At the DFT (r2SCAN) level, Cu3Se2Br in Cc shows a number of electrons in occupied 3d states per Cu atom of 9.6, a DOS-weighted average of E − EF over occupied Cu 3d states of -2.22 eV, a number of electrons in occupied 4p states per Se atom of 4.8, a DOS-weighted average of E − EF over occupied Se 4p states of -3.19 eV, a number of electrons in occupied 4p states per Br atom of 5.5 and a DOS-weighted average of E − EF over occupied Br 4p states of -4.10 eV.
At the DFT (r2SCAN) level, BiP2O6 in No. 63 shows a shortest P–O bond length of 1.49 Å and a shortest Bi–O bond length of 2.30 Å.
According to r2SCAN+rVV10, CsLaFeZr6Cl18 in No. 163 has a me* of 7.80 m₀.
According to DFT (r2SCAN), Zr4IrCu in No. 65 has an elastic constant C11 of 202 GPa, an elastic constant C12 of 112 GPa, an elastic constant C13 of 111 GPa, an elastic constant C22 of 176 GPa, an elastic constant C23 of 106 GPa and an elastic constant C33 of 205 GPa.
According to DFT (r2SCAN), SrPdTl2 in No. 63 has a ρλ product along the least favorable axis of 19.5 ×10⁻¹⁶ Ω m².
At the DFT (r2SCAN) level, SrLaPtAu in No. 38 shows an ε″ (interband, 0.5 eV) of 47, an ε″ (interband, 0.75 eV) of 31, an ε″ (interband, 1 eV) of 24, an ε″ (interband, 1.25 eV) of 16, an ε″ (interband, 1.5 eV) of 11 and an ε″ (interband, 2 eV) of 7.2.
According to r2SCAN+U, Ni2O3 in Ia-3 has a number of electrons in occupied 3d states per Ni atom of 8.0, a DOS-weighted average of E − EF over occupied Ni 3d states of -3.74 eV, a number of electrons in occupied 2p states per O atom of 5.0 and a DOS-weighted average of E − EF over occupied O 2p states of -3.97 eV.
According to r2SCAN+rVV10, rubidium germanium tribromide in No. 33 has a conduction-band effective mass along c of 0.20 m₀, a me*[100] of 1.1 m₀ and an effective electron mass in the b direction of 1.7 m₀.
According to r2SCAN+rVV10, (ClO2)RuF6 in No. 13 has an asymptotic Curie temperature of -14 K.
According to r2SCAN+U shifted to the HSE06 gap, MnH2Se2O8 in No. 14 has a refractive index for 589 nm light polarised parallel to the b-axis of 1.71, a refractive index at 589 nm for light polarized at 20° to a of 1.73 and a RI at 589 nm (40° from the c axis) of 1.75.
At the hybrid DFT (HSE06) level, Rb2Fe2US4 in No. 12 shows a calculated single-spin-channel band gap of 2.70 eV.
At the r2SCAN+rVV10 level, C11H6As2Fe3O9 in No. 36 shows a shortest H–C bond length of 1.09 Å, a shortest C–O bond length of 1.15 Å, a shortest Fe–C bond length of 1.75 Å and a shortest C–As bond length of 1.95 Å.
According to r2SCAN+rVV10, AgNb4S8 in No. 160 has a ρλ product along the least favorable axis of 273 ×10⁻¹⁶ Ω m² and a degree of spin polarization of the current of 5 %.
At the DFT (r2SCAN) level, RbB3N2H12 in No. 14 shows a number of electrons in occupied 1s states per H atom of 0.8 and an occupied H 1s band center relative to the valence band maximum of -2.44 eV.
At the r2SCAN+rVV10 level, C20H10O2 in No. 15 shows an effective electron mass in the b direction of 5.0 m₀ and a conduction-band effective mass 9° off the bc-plane normal of 13 m₀.
At the DFT (r2SCAN) level, Ta3NiB7 in No. 63 shows a heat of formation of -0.56 eV/atom.
At the hybrid DFT (HSE06) level, A-site-ordered perovskite LuCu3Fe4O12 shows a highest Fe on-site moment magnitude within atom-centered spheres of 3.97 Bohr magnetons.
At the DFT (r2SCAN) level, Nb4GaC2N in P-6m2 shows a shortest Nb–C bond length of 2.15 Å, a shortest Nb–N bond length of 2.31 Å and a shortest Nb–Ga bond length of 2.86 Å.
At the r2SCAN+rVV10 level, RbThS2F in No. 11 shows a mh* (∥ b) of 3.0 m₀, a mh* (3° from c) of 5.8 m₀ and an effective hole mass along a direction tilted 3° from the normal to the b–c plane of 22 m₀.
According to r2SCAN+rVV10, C10H12I2N2 in No. 2 has an avg. Bader charge (C) of 0.05 e, an avg. Bader charge (H) of 0.27 e, an avg. Bader charge (N) of -1.17 e and an avg. Bader charge (I) of -0.70 e.
According to r2SCAN+rVV10, Ba4HgI5 in Immm has a cell volume per atom of 47.5 Å³/atom.
According to r2SCAN+rVV10, Rb3AuSe2 in No. 167 has an avg. Bader vol. (Rb) of 31.2 Å³, an avg. Bader vol. (Au) of 38.3 Å³ and an avg. Bader vol. (Se) of 45.0 Å³.
According to DFT (r2SCAN), Fe2Pd5Pt2 in C2/m has a heat of formation of -0.17 eV/atom.
According to DFT (r2SCAN), tetralithium silicate in No. 63 has a heat of formation of -2.55 eV/atom. Measurements on Li4SiO4 (P21/m) find a formation enthalpy of -552.5 kcal/mol (298 K, crystalline, from the elements).